DFT results

[optB88-vdW] SiSn (P63mc), +1% biaxial strain in the (0001) plane: energy relative to the unstrained cell = 2.272 meV/atom, mean in-plane stress, positive in tension = 1.150 GPa
[PET-MAD-S 1.6 (machine-learned potential)] ordered Cd0.2Zn0.8S (I-4m2, #119), (110)-plane biaxial strain: +2%: energy relative to the unstrained cell = 4.320 meV/atom, mean in-plane stress, positive in tension = 1.570 GPa
[GGA-PBE] SrPbTi2O6 (Pmm2, #25), +3.6% axial strain in the [010] direction: energy relative to the unstrained cell = 5.788 meV/atom
[PET-MAD-S 1.6 (machine-learned potential)] monoclinic ZrO2 (P21/c), +1.6% biaxial strain in the (100) plane: energy relative to the unstrained cell = 6.834 meV/atom, mean in-plane stress, positive in tension = 5.672 GPa
[optB88-vdW] W2MoS3Se3 (Cm, #8), (001)-plane biaxial strain: +0.75%: energy relative to the unstrained cell = 1.661 meV/atom, mean in-plane stress, positive in tension = 1.756 GPa
[PET-OMat-S (machine-learned potential)] Mn3TeO6 (R-3), -2.25% biaxial strain in the (11-20) plane, other dimensions held (remark: not the ground state): energy relative to the unstrained cell = 11.38 meV/atom, mean in-plane stress, positive in tension = -6.725 GPa
[GGA-PBE] ordered Hf0.5Zr0.5Si0.5Ge0.5O4 (I-4, #82), +1.12% shear, axes [110] and [001]: energy relative to the unstrained cell = 0.287 meV/atom, shear stress = 0.772 GPa
[r²SCAN] SrPbGe2O6 (P4/mmm, #123), +0.75% axial strain in the [001] direction: energy relative to the unstrained cell = 0.452 meV/atom, uniaxial stress, positive in tension = 1.900 GPa
[GGA-PBEsol] ordered InAl0.5Ga0.5O3 (R3, #146), +0.75% shear, axes [1-100] and [0001]: energy relative to the unstrained cell = 0.144 meV/atom, shear stress = 0.578 GPa
[PET-OMat-S+D3(BJ) (machine-learned potential)] W2Mo2S3Se5 (Cm), +2% biaxial strain in the (100) plane: energy relative to the unstrained cell = 10.69 meV/atom, mean in-plane stress, positive in tension = 4.392 GPa
[GGA-PBEsol] ordered CdS0.5Se0.5 (P-4m2, #115), +1% axial strain in the [100] direction: energy relative to the unstrained cell = 0.108 meV/atom, uniaxial stress, positive in tension = 0.399 GPa
[MACE-MPA-0+D3(BJ) (machine-learned potential)] CaMgCd2Cl8 (P2/m, #10), +2.25% shear, axes [010] and [100]: energy relative to the unstrained cell = 0.652 meV/atom, shear stress = 0.382 GPa